According to ωB97M-V//ωB97X-D3(BJ), gaseous SiMe2(OSiH3) (name: dimethyl(siloxo)silicon) has a Si 3p AO contribution to the ionized MO (vertical ionization) of 55 %, a Si 3s AO contribution to the ionized MO (vertical ionization) of 14 %, an O 2p AO contribution to the ionized MO (vertical ionization) of 8 %, a C 2p AO contribution to the ionized MO (vertical ionization) of 8 %, a H 1s AO contribution to the ionized MO (vertical ionization) of 8 % and a portion of the vertically ionised orbital falling outside the shells occupied in the free atoms of 5 %.
According to ωB97M-V//ωB97X-D3(BJ), gaseous SiH3 (name: silyl radical) has a Si 3p AO contribution to the ionized MO (vertical ionization) of 81 %, a Si 3s AO contribution to the ionized MO (vertical ionization) of 9 %, a H 1s AO contribution to the ionized MO (vertical ionization) of 7 % and a root-mean-square radius of the orbital emptied on vertical ionisation of 1.5 angstrom.
According to ωB97M-V//ωB97X-D3(BJ), gaseous SiH2(NCMe) (name: (acetonitrile)dihydridosilicon) has a Si 3p AO contribution to the ionized MO (vertical ionization) of 62 %, a Si 3s AO contribution to the ionized MO (vertical ionization) of 22 %, a H 1s AO contribution to the ionized MO (vertical ionization) of 10 %, a C 2p AO contribution to the ionized MO (vertical ionization) of 5 % and a root-mean-square radius of the orbital emptied on vertical ionisation of 1.7 angstrom.
According to ωB97M-V//ωB97X-D3(BJ), gaseous SiCl2(OiPr) (name: dichloro(isopropoxo)silicon) has a Si 3p AO contribution to the ionized MO (vertical ionization) of 30 %, a Si 3s AO contribution to the ionized MO (vertical ionization) of 26 %, a Cl 3p AO contribution to the ionized MO (vertical ionization) of 25 %, an O 2p AO contribution to the ionized MO (vertical ionization) of 11 %, a portion of the vertically ionised orbital falling outside the shells occupied in the free atoms of 6 % and a root-mean-square radius of the orbital emptied on vertical ionisation of 1.8 angstrom.
At the ωB97M-V//ωB97X-D3(BJ) level, gaseous SiH2(NiPr2) (name: (diisopropylamido)dihydridosilicon) shows a Si 3p AO contribution to the ionized MO (vertical ionization) of 50 %, a N 2p AO contribution to the ionized MO (vertical ionization) of 22 %, a Si 3s AO contribution to the ionized MO (vertical ionization) of 11 %, a H 1s AO contribution to the ionized MO (vertical ionization) of 9 %, a C 2p AO contribution to the ionized MO (vertical ionization) of 4 % and a root-mean-square radius of the orbital emptied on vertical ionisation of 1.9 angstrom.
At the ωB97M-V//ωB97X-D3(BJ) level, gaseous SiH2I (name: iodosilyl radical) shows a Si 3p AO contribution to the ionized MO (vertical ionization) of 57 %, an I 5p AO contribution to the ionized MO (vertical ionization) of 22 %, a Si 3s AO contribution to the ionized MO (vertical ionization) of 11 %, a H 1s AO contribution to the ionized MO (vertical ionization) of 6 % and a root-mean-square radius of the orbital emptied on vertical ionisation of 1.9 angstrom.
According to ωB97M-V//ωB97X-D3(BJ), gaseous Si(SiH3)Cl2 (name: dichloro(silyl)silicon) has a Si 3p AO contribution to the ionized MO (vertical ionization) of 55 %, a Cl 3p AO contribution to the ionized MO (vertical ionization) of 21 %, a Si 3s AO contribution to the ionized MO (vertical ionization) of 14 %, a H 1s AO contribution to the ionized MO (vertical ionization) of 4 %, a portion of the vertically ionised orbital falling outside the shells occupied in the free atoms of 6 % and a root-mean-square radius of the orbital emptied on vertical ionisation of 1.9 angstrom.
According to ωB97M-V//ωB97X-D3(BJ), gaseous Si(NMe2)2(OMe) (name: bis(dimethylamido)(methoxo)silicon) has a Si 3p AO contribution to the ionized MO (vertical ionization) of 37 %, a Si 3s AO contribution to the ionized MO (vertical ionization) of 20 %, a N 2p AO contribution to the ionized MO (vertical ionization) of 19 %, an O 2p AO contribution to the ionized MO (vertical ionization) of 8 %, a C 2p AO contribution to the ionized MO (vertical ionization) of 5 % and a H 1s AO contribution to the ionized MO (vertical ionization) of 4 %.